a-In-Zn-O (cation ratio In:Zn = 2:1), In atom (bonded to 6 O at 2.09 to 2.40 Å), defect-free, quenched sample 5
functional: LAK on r2SCAN geometries
remark: such values missed their lab check, which had only other elements; a learned potential made the glass
quadrupole coupling constant C_Q of ¹¹⁵In: 164 MHz

amorphous In-Zn oxide (In:Zn = 5:1), In atom (neighbours O at 2.07, 2.13, 2.18 and 2.19 Å; H at 1.86 Å; nearest metal In at 3.18 Å; 1.86 Å from the defect) at an O vacancy holding two H (charge +2; as one H on metal and a hydroxyl; the missing O was bonded to 3 In; nearest metals In at 2.0 Å, In at 2.1 Å, In at 2.3 Å, Zn at 3.4 Å and In at 3.6 Å)
functional: r²SCAN
remark: such values missed their lab check, which had only other elements; a learned potential made the glass
quadrupole coupling constant C_Q of ¹¹⁵In: 131 MHz
electric field gradient asymmetry parameter: 0.50